DFT results

Q: What does LAK give for AgRh (P4/mmm) (remark: doubtful: the cell and its end members may not have kept one structure)?
A: The mixing enthalpy (reference states: Rh and Ag, both in space group Fm-3m) is 243.0 meV/atom.